* F7 Tl3 in C2/c, no. 15: r²SCAN+rVV10 shear modulus of elasticity 10 GPa, Young modulus 28 GPa
* HfTi2O2 in Cmmm: DFT (r2SCAN) shear modulus of elasticity 125 GPa, Young modulus 311 GPa
* Si in Pmmn: DFT (r2SCAN) shear modulus of elasticity 56.7 GPa, Young modulus 140 GPa [measured: Si (Fd-3m): shear modulus = 64 GPa (300 K); Si (phase not stated): Young's modulus = 160 GPa (polycrystal, microscale structure)]
* Ca2 Mg1 Pd2 in Immm, no. 71: DFT (r2SCAN) shear modulus of elasticity 26 GPa, Young modulus 68 GPa
* B2 Fe1 H1 Nb2 in P4/mbm, no. 127: DFT (r2SCAN) shear modulus of elasticity 172 GPa, Young modulus 421 GPa
* Th2Se3S in P-62m: r²SCAN+rVV10 shear modulus of elasticity 43 GPa, Young modulus 113 GPa
* delafossite CuCoO2 in R-3m: r²SCAN+U shear modulus of elasticity 79 GPa, Young modulus 210 GPa
* N2 Na1 Re1 in P63/mmc, no. 194: DFT (r2SCAN) shear modulus of elasticity 127.5 GPa, Young modulus 315 GPa
* Ir2 Sc1 Sn2 in P-3m1, no. 164: DFT (r2SCAN) shear modulus of elasticity 63 GPa, Young modulus 166 GPa
* Re1 Ti4 in I4/m, no. 87: DFT (PBE) shear modulus of elasticity 59 GPa, Young modulus 155 GPa
* CoUO4 in Imma: r²SCAN+U shear modulus of elasticity 55 GPa, Young modulus 143 GPa
* Cd2 H2 Mg2 O5 in P-3m1, no. 164: r²SCAN+rVV10 shear modulus of elasticity 57 GPa, Young modulus 142 GPa